At the one-shot HSE06 on r²SCAN+rVV10 orbitals and geometries level, a freestanding 6-cation-layer (2̄01) slab cleaved from bulk C2/m β-Ga₂O₃ (indexed on a 12.2 × 3.0 × 5.8 Å cell, 2×1 cell, with 1 × (3 O replaced by 2 N) on each face per 45 Å² cell) (remark: not checked against measurements) shows a surface energy σ (mean of both faces, relative to the crystal and free NH3 and H2O at 0 K) of 2.11 J/m², an energy relative to the bulk β (C2/m) phase and free NH3 and H2O at 0 K of 492.5 meV per cation, a net energy cost per swap of 3 O in the bare film for 2 N, supplied by NH₃ with loss of H₂O (negative if downhill) of 3.262 eV and an IP − IP_bare (each from the bulk valence band edge and averaged over both faces) of -0.78 eV.